First-principles data

compound, functional, remark, electron barrier [eV], hole barrier [eV], measured
cubic ZrRu(110) contact to trigonal HfS2(0001), r2SCAN+rVV10 with HSE06 band edges, this method failed a lab check: a barrier's change between two metals on one substrate, 0.226, 1.62, -
cubic Cu3Au(100) contact to tetragonal WO3(001), r2SCAN+rVV10 with HSE06 band edges, this method failed a lab check: a barrier's change between two metals on one substrate, -0.821, 2.49, -
cubic SrMg(110) contact to monoclinic ZnWO4(110), r2SCAN+rVV10 with HSE06 band edges, this method failed a lab check: a barrier's change between two metals on one substrate, 0.215, 4.13, -
P63/mmc Cr2AlC(0001) on Pnma Sr2Si(001), r2SCAN+rVV10 with HSE06 band edges, this method failed a lab check: a barrier's change between two metals on one substrate, 0.390, 0.402, -
Pm-3m SmRh(110) on F-43m AlAs(110), r2SCAN+rVV10 with HSE06 band edges, this method failed a lab check: a barrier's change between two metals on one substrate; 4f levels left out, 0.603, 1.38, -
Im-3m Na(100) on F-43m Li2AgSb(100), r2SCAN+rVV10 with HSE06 band edges, this method failed a lab check: a barrier's change between two metals on one substrate, 0.866, -0.201, -
1L PtSe2 supported on W(110), r2SCAN+rVV10 with HSE06 band edges, "the sheet didn't stay whole; this method failed a lab check: a barrier's change between two contacts, against spectra", 1.18, 0.561, -
tetragonal TaNi2(112) contact to cubic KZnF3(100), r2SCAN+rVV10 with HSE06 band edges, this method failed a lab check: a barrier's change between two metals on one substrate, 2.88, 3.50, -
"cubic Al(100) contact to cubic RbF(100), lattice match 2", r2SCAN+rVV10 with HSE06 band edges, this method failed a lab check: a barrier's change between two metals on one substrate, 2.71, 5.03, -
I4/mmm NbPd3(112) on Cmc21 Si2N2O(100), r2SCAN+rVV10 with HSE06 band edges, this method failed a lab check: a barrier's change between two metals on one substrate, 4.07, 2.59, -
hexagonal Ti2AlC(0001) contact to cubic PbTiO3(110), r2SCAN+rVV10 with HSE06 band edges, this method failed a lab check: a barrier's change between two metals on one substrate, 0.148, 2.56, -
cubic TiN(100) contact to cubic Cs2GeF6(110), r2SCAN+rVV10 with HSE06 band edges, this method failed a lab check: a barrier's change between two metals on one substrate, 0.858, 7.94, -
cubic ScPt(110) contact to SiC(100) [F-43m], r2SCAN+rVV10 with HSE06 band edges, this method failed a lab check: a barrier's change between two metals on one substrate, 0.469, 1.75, -
Sn contact on GaAs(110), r2SCAN with HSE06 band edges, this method failed a lab check: a barrier's change between two contacts on one III–V crystal; this method failed a lab check: a barrier's change between two nitrides or other such compounds on Si or Ge, 0.684, 0.542, "Sn on GaAs: Schottky barrier for electrons 0.77 eV (single crystal, (110) face, n-type, cleaved in situ, I-V)"
Li contact on BP(110), r2SCAN with HSE06 band edges, this method failed a lab check: a barrier's change between two contacts on one III–V crystal; this method failed a lab check: a barrier's change between two nitrides or other such compounds on Si or Ge, 1.15, 0.793, -
cubic BaMoO3(111) contact to rhombohedral MgPdF6(0001), r2SCAN+rVV10 with HSE06 band edges, this method failed a lab check: a barrier's change between two metals on one substrate, 0.595, 3.64, -